Calculated properties

crystal & space group & system & functional & remark & result \\
\hline
amorphous SiOCN with 11% H (modelled as Si40O40N18C10H14) & - & one H2 molecule, at one cell's bottleneck, in a ring of 7 Si, 2 N and 5 O atoms, centred 1.76 Å from the nearest atom of the undisturbed glass, closest contact H to O 2.10 Å & r²SCAN+rVV10 & the glass is a bond-switching model & site-to-site jump distance across the barrier 6.1 Å; maximum net displacement of a glass atom in the jump over the barrier 0.0 Å; migration energy E$_{m}$ for that individual jump from its shallower side, computed with coarser settings 1.09 eV; single-jump E$_{a}$ from the more stable side (coarser settings) 1.09 eV \\
m-Hf$_{0.5}$Zr$_{0.5}$O$_{2}$ (100) slab in vacuum (P21/c, 6 cation layers) & - & Hf and Zr in alternate planes, with 2 HCl taken up on each face per 27 Å² cell & HSE06 on r²SCAN+rVV10 geometries & this method missed its lab check; sensitive to the arrangement of H; the k-mesh can miss a band edge & bulk-referenced ionization potential (average of the two surfaces) 9.39 eV \\
Li$_{2}$MgPb & Fm$\bar{3}$m, #225 & r2SCAN structure & LAK + Boltzmann transport with a constant mean free path & not checked against measurements & orbital MR (B ⊥ I, Bλ = 100 T nm, three-axis average) 1.4 %; orbital MR (B ⊥ I, Bλ = 1000 T nm, three-axis average) 41 %; orbital Δρ/ρ (B ∥ I, three-axis average, Bℓ = 100 T nm) 0.95 %; orbital Δρ/ρ (B ∥ I, three-axis average, Bℓ = 1000 T nm) 14 % \\
the gas-phase dissociative ionization e⁻ + SnMe(NMe2)2 → Sn(NMe2)2 + CH3⁺ + 2 e⁻ & - & - & PBE0-D3(BJ)//ωB97X-D3(BJ) & not checked against measurements & 0 K thermochemical threshold energy 10.98 eV \\
clean Rh(111) & - & C atom (bonded to 2 H, C and S) of intact adsorbed EtSH, coverage 1.01 per nm² & PBEsol ΔSCF on r²SCAN+rVV10 geometries & its lab check passed, but had no case like this; at best metastable, as a reacted form is lower & C 1s core-electron binding energy (CEBE) from E$_{F}$ on a scale anchored to one measured line 284.97 eV \\
SiO2 & P3121 & α-quartz structure, in biaxial tension in (0001), equal strains in the plane, free along its normal & RPBE & not checked against measurements; in r2SCAN an instability sets in before the peak; the crystal gives way abruptly & first-peak true stress of the perfect crystal in biaxial tension 45.6 GPa; engineering strain at the ideal biaxial strength 34 % \\
the Ru adatom on hcp Ru(0001) & - & ideal cut & RPBE + transition-state theory with r²SCAN vibrations & the same calculation in r2SCAN missed its lab check & log10 D$_{defect}$ (cm²/s) at 300 °C -7.4; log10 of the surface mass-transfer diffusivity δD in cm³/s at 100 °C -34.2; log10 of the surface mass-transfer diffusivity δD in cm³/s at 300 °C -25.8; log10 of the surface mass-transfer diffusivity δD in cm³/s at 400 °C -23.4 \\
interstitial H near the interface of SiO2 on Si(001) (model 3) & - & 0.5 Å into the amorphous SiO2 from interface 1, bonded to 1 Si at charge +1, bonded to 1 Si at charge -1 & DFT (r2SCAN) & one site in one model; shallow levels aren't counted & charge state stable for all Fermi levels in the Si band gap 1 e \\
gas-phase reaction Sn(NCO)4 → Sn(NCO)3 + NCO & - & - & PBE0-D3(BJ) & not checked against measurements & BDE at 298 K 338.0 kJ mol⁻¹; ΔrS(298 K, 1 bar) 150 J/(mol K) \\
Pt(111) with its terrace covered by 0.9 F per nm² & - & etch step *PtF3 + *F → PtF4(g) (the Pt is an adatom, and takes F from the terrace), 1.07 nm² cell & r²SCAN+rVV10 & not checked against measurements; its electronic state is in doubt; the open-shell product is less sure & overall barrier height with desorption, max(E$_{j}$ − E$_{i}$) for state j after state i 3.23 eV \\
In-Ga-Zn oxide (amorphous, 2:1:1 metal atomic ratio) & - & O atom (neighbours Zn at 2.00 Å (which has 5 O), Zn at 2.03 Å (4 O), In at 2.11 Å (5 O), In at 2.19 Å (5 O)), defect-free, quenched sample 4, 1 eV broadening, energy scale calibrated to ZnO's measured peak & r²SCAN with a full core hole & such values missed their lab check; a learned potential made the glass & E$_{onset}$ (O K-edge, σ = 0.25 Mb) 531.36 eV; centre of gravity of the oxygen K-edge X-ray absorption spectrum over 528–548 eV 538.67 eV; O K-edge XAS peak position (1st of 4 peaks) 533.2 eV; O K-edge NEXAFS peak energy (2nd peak out of 4) 534.8 eV; O K-edge XANES peak position (peak 3 of 4) 539.6 eV; photon energy of the 4th of 4 absorption maxima at the oxygen K edge 543.5 eV \\
wurtzite GaN alloyed with Sc at 33.3% of the cation sites & - & (0001) film at -3% biaxial strain, one quasi-random Ga32Sc16N48 cell & DFT-PBEsol & not checked against measurements & static dielectric constant perpendicular to c at fixed strain 10.84; static dielectric constant along c at fixed strain 12.35 \\
gaseous AlMeCl & - & name: chloro(methyl)aluminium & ωB97X-D3(BJ) & - & Hirshfeld charge on Al 0.39 e; Hirshfeld partial charge on the methyl (Me) ligand -0.15 e; Hirshfeld charge on Cl -0.24 e; Hirshfeld spin population ρ$_{spin}$(Al) 0.77; CH3 spin population (Hirshfeld) 0.15; Hirshfeld spin population ρ$_{spin}$(Cl) 0.08 \\
clean Cu(110) & - & recoil ejection of Cu from the surface, kick 25° from the outward normal at a random open azimuth to the Cu atom, which has 7 Cu-Cu bonds to the surface and is outermost, 0.72 nm² cell at 0 K, one trajectory after a recoil of 6.516 eV & r²SCAN molecular dynamics & - & restoring force on Cu at 130.84 fs 0.70 eV/Å; restoring force on Cu at 167.59 fs 0.43 eV/Å \\
vacant O site near the interface of amorphous Al$_{2}$O$_{3}$ on bixbyite-phase In$_{2}$O$_{3}$(001) & - & 0.0 Å into the bixbyite In2O3 from interface 1 & TASK & one site in one model; the same calculation in HSE06 missed its lab check & +2/0 transition level above the VBM of bixbyite In$_{2}$O$_{3}$ 1.67 eV \\
gas-phase dissociation Ir(hfac)(C2H4)2⁻ → Ir(C2H4)2⁻ + hfac & - & hfac: hexafluoroacetylacetonato & ωB97M-V//ωB97X-D3(BJ) & not checked against measurements & E$_{diss}$ at 0 K 5.16 eV \\
TS1 of aqueous Si-N scission by HF$_{2}$⁻ (silicon nitride modeled as the cluster Si(NH$_{2}$)$_{2}$F-NHSiH$_{3}$) & - & no further explicit waters, etchant at 1 mol/L, associative path; at this point: Si-F forms & ωB97M-V/SMD//B3LYP-D4 & - & bond order (Wiberg) of the Si–N linkage to the departing fragment 0.75; central Si atomic charge (IAO) 1.84 e; intrinsic atomic orbital (IAO) charge of the departing nitrogen -1.20 e; Wiberg index of the developing Si···F bond 0.11 \\
SiCl$_{4}$ on Si(100)-(2×1) bearing a NH$_{2}$–H pair on every dimer in the same-side (non-alternating) arrangement along the row & - & coverage 0.85 per nm², intact & r²SCAN+rVV10 & - & distortion energy of the surface on adsorption 0.41 eV; adsorbate deformation energy 1.36 eV; interaction term of the adsorption energy, with adsorbate and surface in their deformed geometries -2.18 eV; non-local van der Waals contribution to the adsorption energy -0.41 eV; change in zero-point energy upon adsorption 0.02 eV; maximum adsorbate vibrational wavenumber (harmonic approximation) 549 cm-1 \\
aqueous cleavage of the Si-O bond of Si(OH)2(O⁻)-OSiH3 (a cluster model of SiO2 in an alkali) by acid hydrolysis with H3O⁺ & - & 3 further explicit waters, etchant at 1 mol/L, associative path & DLPNO-CCSD(T)/CBS//B3LYP-D4 plus ωB97M-V/SMD solvation & this method missed its lab check & ΔG of the reactant complex vs. separated reactants (25 °C) -69.7 kJ mol⁻¹; Gibbs free energy of the first transition state (Si-O bond formation) relative to the separated reactants at 25 °C -21.0 kJ mol⁻¹; ΔG(INT1, adduct) at 25 °C relative to separated reactants -22.0 kJ mol⁻¹; relative Gibbs energy of the adduct INT2 (25 °C, separated reactants as zero) 13.3 kJ mol⁻¹; Gibbs free energy of the product complex relative to the separated reactants at 25 °C -50.1 kJ mol⁻¹ \\
Rb–Sr pair (neutral atoms, isolated) & - & lowest electronic state found, head-on collision, by centre-of-mass energy & scalar-relativistic MP2 & not checked against measurements & apsis of the collision at 1000 eV 0.633 Å; apsis of the collision at 3000 eV 0.4516 Å \\
SiBrCl$_{3}$(a) → SiCl$_{3}$(a) + Br(a) on the Si-terminated (110) face of Mo$_{5}$Si$_{3}$ & - & - & RPBE//rev-vdW-DF2 & not checked against measurements & reaction energy relative to isolated adsorbed species, without coadsorbate interactions -1.09 eV \\
SiCl4 adsorbed on bare Ni(100) & - & coverage 1.04 per nm², intact & r²SCAN+rVV10 & at best metastable, as a reacted form is lower in r2SCAN+rVV10 & length of the shortest adsorbate-to-surface Cl-Ni bond 2.36 Å; largest adsorption-induced change in Si-Cl bond length 0.037 Å \\
gas-phase dissociation ZrCp(NH2)⁻ → Zr(NH2)⁻ + Cp & - & - & ωB97M-V//ωB97X-D3(BJ) & not checked against measurements; a ground state's spin is unsure & E$_{diss}$ at 0 K 4.41 eV \\
initially bare NiSi(010), in the setting Pnma, whose b is the shortest axis, after adsorbing 3.5 Br per nm² & - & reaction HBr(g) → Br(surface) + 1/2 H2(g), 1.13 nm² cell & r²SCAN+rVV10 & not checked against measurements; a rebuilt layer, which a real surface needn't reach; the starting surface has a lower form & mean ΔE$_{rxn}$ from zero up to this coverage -1.58 eV \\